At the RPBE ΔSCF on r2SCAN+rVV10 geometries level, a surface Ru atom (bonded to 9 Ru, and to O and C of the adsorbate; level with the adsorbate-free surface's top heavy atom; one of 3 alike) beside intact adsorbed Cr(CO)6 on adsorbate-free Ru (0001) facet (coverage 0.99 per nm²) (remark: its lab check passed, but had no case like this; at best metastable, as a reacted form is lower) shows a core-level Ru 3d5/2 binding energy (from the Fermi level, calibrated to one measured line) of 279.95 eV and a core-level Ru 3d5/2 binding-energy shift (relative to the substrate's own line) of -0.04 eV.
At the DFT-HSE06 level, O vacancy with added H near the amorphous HfO₂/amorphous SiO₂ interface (5.5 Å into the amorphous SiO2 from interface 1) (remark: one site in one model; the passivant doesn't stay bonded at the defect; its depth differs with its charge; not checked against measurements) shows a binding energy (positive if bound) relative to a free H atom (Fermi level at the CBM of amorphous HfO2) of 2.86 eV.
According to HSE06 on r2SCAN+rVV10 geometries, Li/P co-substituted wurtzite AlN with cation-site fractions of 8.33% Li and 8.33% P (stress-free, one quasi-random Al40Li4P4N48 cell) (remark: this method missed its lab check) has a computed band gap (counting any defect levels) of 2.71 eV.
At the RPBE//rev-vdW-DF2 level, the reaction Mo(CH2CHCH2)Cp(CO)2* → MoCp(CO)2* + CH2CHCH2* on Mo(321) precovered with 10.8 H per nm² (1.67 nm² cell) (remark: the top lies below the separated reactants or products) shows an energy of the transition state relative to the gas-phase reactant of 0.44 eV.
According to DFT-r2SCAN, a Ga atom (bonded to 5 O; 3.40 Å from the defect) at an O vacancy (charge 0; the missing O was bonded to 2 In and 1 Ga; nearest metals Ga at 1.6 Å, In at 1.7 Å, In at 2.7 Å, In at 2.9 Å and Ga at 3.4 Å) in amorphous In-Ga oxide (In:Ga = 1:2) (remark: not checked against measurements; a learned potential made the glass; with the core hole its sign may differ) has an initial-state Ga 1s binding-energy shift (relative to its element's mean in the defect-free film) of 0.02 eV and an initial-state Ga 1s binding-energy shift (relative to the same atom without the defect) of 0.39 eV.
According to HISS, a nitrogen dangling bond with two Al neighbours and one Ga neighbour plus an added F atom, near the interface of SiO₂ grown on the polar faces of Al₀.₂₅Ga₀.₇₅N (1.0 Å into the Al0.25Ga0.75N from interface 2, the N face, (000-1), of Al0.25Ga0.75N against SiO2) (remark: one site in one model; shallow levels aren't counted; a lower structure may be missing; the passivant doesn't stay bonded at the defect; the defect moves or rebonds away from this site) has a stable charge with the Fermi level at the VBM of Al0.25Ga0.75N of 0.00 e and a stable charge with the Fermi level at the CBM of Al0.25Ga0.75N of -2 e.
At the ωB97X-D3(BJ) level, the gas-phase abstraction Ni(dmap)2 + CH3 → Ni(CH3N(CH2)CH2CH(CH3)O)(dmap) + CH4 (dmap: 1-dimethylamino-2-propoxide) shows a C-H distance (reacting bond in the first reactant) of 1.10 Å, a C-H Mayer bond order (reacting bond in the first reactant) of 0.96, a Hirshfeld charge on the Ni in the first reactant of 0.17 e and a Hirshfeld charge on the C at the reaction site in the first reactant of -0.05 e.
According to r2SCAN+rVV10//rev-vdW-DF2, the reaction HfCp2(NH)Cl* → HfCp2(NH)* + Cl* on Hf/N-terminated HfN(100) (remark: this method puts whole depositions too far uphill; an adsorbate's ring lies on the surface, and has nearly left its metal) has a reaction energy (each species adsorbed separately) of -0.60 eV.
According to PW6B95-D3(BJ)//ωB97X-D3(BJ), the vapor-phase ligand metathesis of TiBr₄ with Ga(CH₃)₃ giving Ti(CH₃)Br₃ and Ga(CH₃)₂Br (remark: not checked against measurements) has a reaction enthalpy at 298 K of -0.8 kJ/mol.
According to HSE06 ΔSCF on r2SCAN+rVV10 geometries, a Cl atom (bonded to P) of intact adsorbed PCl3 on hydroxylated (-111) surface of monoclinic HfO₂ with 2.3 terminal and 2.3 bridging OH groups per nm² (coverage 0.76 per nm²) (remark: its lab check passed, but had no case like this; at best metastable, as a reacted form is lower) has a core-level Cl 2p3/2 binding energy (from the vacuum level of the adsorbate-free surface, calibrated to one measured line) of 205.30 eV.
At the DFT-r2SCAN level, a Ga atom (bonded to 4 O; to 6 O without the defect; 2.25 Å from the defect) at an O vacancy with one H 2.5 Å away (charge -1; as H on metal; the missing O was bonded to 2 In, 1 Ga and 1 Zn; the metals nearest to the vacant site are In at 1.8 Å, In at 1.9 Å, Ga at 2.3 Å, Zn at 2.5 Å and Zn at 3.7 Å) in a-In–Ga–Zn–O with cation ratio In:Ga:Zn = 1:3:2 (remark: such values missed their lab check; a learned potential made the glass; metals trap two of the electrons, and in HSE06 such forms are almost never as stable as charge +1) shows a quadrupole coupling C_Q of ⁷¹Ga of 29.8 MHz and a field-gradient asymmetry η of 0.04.
According to r2SCAN+rVV10, the band of the Si-Cl stretch of Cl bonded to Si (mixed with the motion of the slab's own bonds; one mode per cell) at the reacting site after the step SiCl4(g) → SiCl3* + Cl* (at two bonded surface atoms (bare Si and bare Si)) on otherwise H-covered Si(110) (1.3 nm² cell) (remark: the product may have lower forms) has a mean length of the stretching bonds of 2.087 Å, a Cartesian force constant between the bond's two atoms (along the bond) of 12.7 eV/Å² and a share of the named motion in the band of 67 %.
At the r2SCAN on HSE06 geometries level, a defect pair of silver incorporated on the zinc sublattice and an oxygen vacancy defect in ZnO (charge 0, spin 1/2, about Cs symmetry, nucleus: O with 4 Zn at 1.93 to 1.99 Å, 3.13 Å from the atom with the most spin) (remark: this charge is never the stable one) shows a quadrupole coupling eQVzz/h of ¹⁷O of -0.84 MHz and a net spin on the atom (in its Voronoi cell) of 0.036 electrons.
At the r2SCAN+rVV10 level, one Kr atom in organosilicate glass (SiCOH) with CH3/Si = 1 (Si₂₂C₂₂O₃₃H₆₆ model) (at one cell's lowest site, centred 2.14 Å from the nearest atom of the undisturbed glass, closest contact Kr to H 2.91 Å, at rest) (remark: the glass is a bond-switching model) shows a Bader charge of Kr of 0.01 e, a largest displacement of an atom of the glass of 1.98 Å and a strain energy of the glass of 0.05 eV.
According to CCSD(T)//ωB97X-D3(BJ), gaseous AlCl2(dmae) (name: dichloro(2-dimethylaminoethoxo)aluminium) (remark: not checked against measurements; the ion is at best metastable; a dipole-bound anion wouldn't show in this basis) has an adiabatic electron affinity of -0.46 eV.
At the LAK on r2SCAN geometries level, an O atom (bonded to 3 Ga at 1.83 to 1.92 Å) (the 3rd highest in coupling of 3 such) in amorphous gallium-zinc oxide (5:1 Ga:Zn) (defect-free, quenched sample 6) (remark: such values missed their lab check; a learned potential made the glass) shows a quadrupole coupling C_Q of ¹⁷O of 4.09 MHz.
At the HSE06-D3(BJ)//r2SCAN+rVV10 level, the reaction N-H* + B(OMe)3 → N-B(OMe)2* + MeOH (first ligand exchange) on β-Si3N4(0001) with 6.0 NH2 and 6.0 NH per nm² (1.50 nm² cell) (remark: r2SCAN+rVV10 missed its lab check on barriers) shows an activation barrier (from the adsorbed state) of 1.19 eV, a transition-state energy (relative to the separated reactants) of 0.62 eV, a reverse barrier (from the adsorbed products) of 0.89 eV and an overall barrier (largest rise from any state to a later one, desorption included) of 1.19 eV.
According to DFT-r2SCAN, C on N's site with added H near the interface of Al2O3 on GaN(0001) (6.1 Å into the GaN from interface 2, the N face, (000-1), of GaN against Al2O3) (remark: one site in one model; not checked against measurements) has a binding energy (positive if bound) relative to interstitial H 5.1 Å into the GaN (Fermi level at the VBM of GaN) of 0.68 eV, a binding energy (positive if bound) relative to interstitial H 5.1 Å into the GaN (Fermi level at mid-gap of GaN) of 1.10 eV and a binding energy (positive if bound) relative to interstitial H 5.1 Å into the GaN (Fermi level at the CBM of GaN) of 0.88 eV.
At the r2SCAN ΔSCF on r2SCAN+rVV10 geometries level, a C atom (in C8H10O2Ru; bonded to 2 H, C and Ru; one of 2 alike) of the adsorbed product of the step Ru(dmbd)(CO)3 → Ru(dmbd)(CO)2* + CO* (dmbd = 2,3-dimethylbutadiene) on bare Ta(110) (coverage 0.81 per nm²) (remark: not checked against measurements; the product may have lower forms) shows a core-level C 1s binding-energy shift (relative to C bonded to 2 H, C and Ru in gaseous Ru(dmbd)(CO)3, after adding the adsorbate-free surface's work function) of -1.59 eV and an initial-state part of the C 1s shift (relative to C bonded to 2 H, C and Ru in gaseous Ru(dmbd)(CO)3, after adding the adsorbate-free surface's work function) of 0.57 eV.
At the LDA on r2SCAN+rVV10 geometries level, a short-circuited Ru(0001)/ZrO₂(111)/Ru(0001) capacitor with a polar Pca2_1 film (6 cation planes thick, hcp Ru strained to fit the film, abrupt single-domain model, polarization counted from cubic fluorite, with 1/2 N added for each outermost cation at its top interface, polarized toward the top interface) (remark: not checked against measurements) shows an out-of-plane electric field in the film (negative if it opposes the polarization) of 2.2 MV/cm.
At the HSE06+D3(BJ)//r2SCAN+rVV10 level, a 2-atom Bi cluster on bare MgO(100) (lowest form found, unreacted with the surface) (remark: the same calculation in r2SCAN+rVV10 missed its lab check) shows a binding energy per atom against isolated adatoms (positive if bound) of 1.02 eV, an energy to detach one atom as an isolated adatom of 2.05 eV and a binding energy per atom against free atoms (positive if bound) of 1.72 eV.
According to LDA on r2SCAN+rVV10 geometries, a short-circuited W(110)/Hf₀.₅Zr₀.₅O₂(001)/W(110) capacitor with a polar Pca2_1 film (8 cation planes thick, ordered alloy, bcc W strained to fit the film, abrupt single-domain model, polarization counted from cubic fluorite, with Zr in place of all the outermost cations at its top interface, polarized toward the top interface) (remark: not checked against measurements) has a shift of the top interface's electron barrier from the stoichiometric interface's of 0.07 eV.
At the DFT-HSE06 level, Cr on Mo's site beside an adatom of H in free-standing monolayer 2H-MoTe2 (remark: the same atoms are lower as another defect; such sites, shapes and spins missed their lab check) shows a distance from the Cr atom to its nearest neighbour, Te (charge +1) of 2.66 Å, a Bader charge of the Cr atom (charge +1) of 0.84 e, a distance from the H atom to its nearest neighbour, Mo (charge +1) of 1.73 Å, a height of the H atom above the sheet's outer atomic plane (charge +1) of 0.03 Å, a Bader charge of the H atom (charge +1) of -0.21 e and a distance from the Cr atom to its nearest neighbour, Te (charge 0) of 2.63 Å.
According to r2SCAN + T-matrix and Boltzmann transport, rhenium incorporated on the carbon sublattice in 4H-SiC (4H polytype, quasi-cubic (k) C site, charge +1, 2 unpaired electrons, Re relaxed off the site, no free-carrier scattering, 1e20 defects/cm³) (remark: this method missed its lab check on dopants that give free carriers; the defect's scattering is probably a little low; leaves out scattering by the defect's spin or reorientation) has a mean phonon-defect scattering rate from the force-constant change alone (2 THz) of 0.19 ns⁻¹, a mean phonon-defect scattering rate from the force-constant change alone (3 THz) of 1.0 ns⁻¹, a mean phonon-defect scattering rate from the force-constant change alone (4 THz) of 3.7 ns⁻¹, a mean phonon-defect scattering rate from the force-constant change alone (6 THz) of 48 ns⁻¹, a mean phonon-defect scattering rate from the force-constant change alone (8 THz) of 190 ns⁻¹ and a mean phonon-defect scattering rate from the force-constant change alone (12 THz) of 150 ns⁻¹.
According to PBEsol ΔSCF on HSE06 geometries, an O atom (bonded to 3 Hf at 2.09 to 2.34 Å and 1 In at 2.38 Å; 2.5 Å from the defect's centre; 0.5 Å into the amorphous HfO2 from the interface) at an O vacancy (charge +2; 2.0 Å into the amorphous HfO2 from the interface) in a stack of amorphous HfO₂ film on amorphous InGa₃Zn₂O₈ (remark: atoms' shifts narrowly missed their lab check; one small model of the interface) has a core-level O 1s binding-energy shift (relative to the mean line inside the amorphous HfO2 without the defect) of 1.21 eV, an initial-state part of the O 1s shift (relative to the mean line inside the amorphous HfO2 without the defect) of 1.33 eV and a final-state (screening) part of the O 1s shift (relative to the mean line inside the amorphous HfO2 without the defect) of -0.12 eV.
According to rev-vdW-DF2, Cu(CH3C(O)CHC(CH2)O)(acac) adsorbed on Al/Cu-terminated η2-CuAl(001) (axes b < c < a) (acac: acetylacetonate) has a longest Cu-O bond length within the adsorbate of 2.19 Å.
According to PBEsol on HSE06 geometries, a defect pair of zinc incorporated on the gallium sublattice and an oxygen vacancy defect in monoclinic Ga₂O₃ (charge 0, spin 1/2, on the O site with 3 Ga at a mean 1.91 Å and the Ga site with 6 O at a mean 2.00 Å, about C1 symmetry, nucleus: Zn with 5 O at 1.96 to 2.16 Å, part of the defect, 3.38 Å from the atom with the most spin) (remark: this charge is never the stable one; the isotropic part lacks core polarization) has an isotropic ⁶⁷Zn hyperfine coupling a of 15.3 MHz and an axial ⁶⁷Zn hyperfine coupling b (A∥ = a + 2b) of 1.97 MHz.
According to DFT-r2SCAN, an O atom (bonded to 1 In, 2 Ga and 1 Zn; 3.35 Å from the defect) at an O vacancy (charge 0; the missing O was bonded to 2 Ga and 1 Zn; nearest metals Ga at 1.6 Å, Zn at 1.7 Å, Ga at 2.2 Å, Ga at 2.6 Å and In at 3.3 Å) in a-In–Ga–Zn–O with cation ratio In:Ga:Zn = 1:4:1 (remark: not checked against measurements; a learned potential made the glass; with the core hole its sign may differ) has an initial-state O 1s binding-energy shift (relative to its element's mean in the defect-free film) of 0.04 eV and an initial-state O 1s binding-energy shift (relative to the same atom without the defect) of -0.06 eV.
According to PBEsol on r2SCAN geometries, a gold interstitial in RhSi (Pnma, #62) (remark: not checked against measurements; it pushes an atom of Rh off its site) has a solution energy (against bulk Au) of 3.87 eV.
At the harmonic transition-state theory on r2SCAN+rVV10//rev-vdW-DF2 level, the CH₂C(O)CHCHCHC* + O* → CH₂C(O)CCHCHC* + OH* step on the (111) surface of Pt (remark: the same calculation in rev-vdW-DF2 missed its lab check on barriers) shows a log10 of the forward rate constant in s⁻¹ (200 °C, per site at unit coverages) of -0.8, a log10 of the forward rate constant in s⁻¹ (300 °C, per site at unit coverages) of 1.7, a log10 of the forward rate constant in s⁻¹ (400 °C, per site at unit coverages) of 3.5 and a log10 of the backward rate constant in s⁻¹ (300 °C, per site at unit coverages) of 3.0.
At the RPBE//rev-vdW-DF2 level, the reaction Ni(iPr-amd)2(g) + 2 SiH4(g) → NiSi2(s) + 2 CH3CH(CH3)NCHCH3(g) + 2 CH3CN(g) + C2H2(g) + 6 H2(g) (iPr-amd: N,N'-diisopropylacetamidinate) (remark: this method missed its lab check, putting depositions too far uphill) shows an electronic reaction energy of 2.49 eV, a reaction free energy with each gas at 1 bar (200 °C) of -4.01 eV, a reaction free energy with each gas at 1 bar (300 °C) of -5.17 eV and a reaction free energy with each gas at 1 bar (400 °C) of -6.33 eV.
At the r2SCAN-D4/SMD//B3LYP-D4 level, the cleavage of the Si–Si bond in the Si cluster model Si(SiH₃)₂(OH)-SiH₃ by NH₃ in water (3 further explicit waters, etchant at 1 mol/L, an alternative to the lowest path found, direct path with no adduct) (remark: this method missed its lab check) shows a Gibbs energy barrier at 25 °C (largest rise from the reactants or any minimum reached first) of 123.0 kJ/mol.